[PBEsol] GaBiO4 (Cmmm) (remark: without LO-TO splitting): highest phonon wavenumber at q = 0 (without LO–TO splitting) = 675 1/cm
[LDA] Cs₂SnCl₂I₂ (I4/mmm, tetragonal) (remark: without LO-TO splitting): highest phonon wavenumber at q = 0 (without LO–TO splitting) = 123 1/cm
[LDA] Pb₂ZnSe₂Te (P3̄m1, trigonal), lattice fixed to that of Pb₂CdSe₂Te (remark: without LO-TO splitting): highest phonon wavenumber at q = 0 (without LO–TO splitting) = 140 1/cm
[PET-OMAD-S (machine-learned potential)] NaTlAg2Te2 (P-3m1) (remark: without LO-TO splitting): highest phonon wavenumber at q = 0 (without LO–TO splitting) = 150 1/cm
[PET-OMat-S (machine-learned potential)] Sn₅Ge₄Si₃ (P3m1, trigonal) (remark: without LO-TO splitting): highest phonon wavenumber at q = 0 (without LO–TO splitting) = 350 1/cm
[PBEsol] Sc₂HfSe₄ (Cmmm, orthorhombic), lattice fixed to that of Sc₂HfS₄ (remark: without LO-TO splitting): highest phonon wavenumber at q = 0 (without LO–TO splitting) = 348 1/cm
[PBEsol] HfNbC (Fmmm, orthorhombic) (remark: without LO-TO splitting): highest phonon wavenumber at q = 0 (without LO–TO splitting) = 501 1/cm
[r2SCAN] ordered Sr₀.₅Ca₀.₅HfN₂ (P4mm, tetragonal), biaxially strained by -0.8% in the (001) plane (remark: without LO-TO splitting): highest phonon wavenumber at q = 0 (without LO–TO splitting) = 749 1/cm
[PET-OMat-S (machine-learned potential)] Cs₂BaMnBr₆ (P3̄m1, trigonal) (remark: without LO-TO splitting): highest phonon wavenumber at q = 0 (without LO–TO splitting) = 166 1/cm
[PET-OMat-S (machine-learned potential)] InSnSb (F-43m), on the lattice of AgSnSb (remark: without LO-TO splitting): highest phonon wavenumber at q = 0 (without LO–TO splitting) = 141 1/cm
[HISS] Pd2Mg3 (P-3m1) (remark: without LO-TO splitting): highest phonon wavenumber at q = 0 (without LO–TO splitting) = 274 1/cm
[PBEsol] potassium tantalate (Cmmm, orthorhombic) (remark: without LO-TO splitting): highest phonon wavenumber at q = 0 (without LO–TO splitting) = 808 1/cm [experiment: KTaO3 (phase not stated): highest zone-centre phonon = 830 cm⁻¹ (80 K, LO4 mode, differential Raman)]
[HSE06] hexagonal MnCoGe (P63/mmc) (remark: without LO-TO splitting): highest phonon wavenumber at q = 0 (without LO–TO splitting) = 269 1/cm
[PBEsol] SrAgO₂ (P4/mmm, tetragonal) (remark: without LO-TO splitting): highest phonon wavenumber at q = 0 (without LO–TO splitting) = 564 1/cm
[HSE06] MgIrZn₂ (I4/mmm, tetragonal) (remark: without LO-TO splitting): highest phonon wavenumber at q = 0 (without LO–TO splitting) = 295 1/cm
[HSE06] Zr₂Ag₃Ge (Pmm2, orthorhombic) (remark: without LO-TO splitting): highest phonon wavenumber at q = 0 (without LO–TO splitting) = 211 1/cm
[PET-MAD-S 1.6 (machine-learned potential)] Ba₃Lu₂O₇ (I4/mmm, tetragonal), at a pressure of 3 GPa (remark: without LO-TO splitting): highest phonon wavenumber at q = 0 (without LO–TO splitting) = 587 1/cm
[MACE-MPA-0 (machine-learned potential)] Ge4SnC3 (P3m1) (remark: without LO-TO splitting): highest phonon wavenumber at q = 0 (without LO–TO splitting) = 633 1/cm
[optB88-vdW] Cs2H2FI3 (Fmm2) (remark: without LO-TO splitting): highest phonon wavenumber at q = 0 (without LO–TO splitting) = 2758 1/cm
[r²SCAN+rVV10] SnSc₄Se₇ (P3̄m1, trigonal) (remark: without LO-TO splitting): highest phonon wavenumber at q = 0 (without LO–TO splitting) = 289 1/cm
[PBEsol] SrAgLaIn (P4mm, tetragonal) (remark: without LO-TO splitting): highest phonon wavenumber at q = 0 (without LO–TO splitting) = 118 1/cm
[PET-MAD-S 1.6 (machine-learned potential)] ZrAuSn2 (P4/mmm) (remark: without LO-TO splitting): highest phonon wavenumber at q = 0 (without LO–TO splitting) = 206 1/cm
[r²SCAN+rVV10] In₂ZrBr₆ (P3̄m1, trigonal) (remark: without LO-TO splitting): highest phonon wavenumber at q = 0 (without LO–TO splitting) = 226 1/cm
[r2SCAN] NaYIn2Br6 (R3), +5.4% shear strain between [0001] and [11-20] (remark: without LO-TO splitting): highest phonon wavenumber at q = 0 (without LO–TO splitting) = 196 1/cm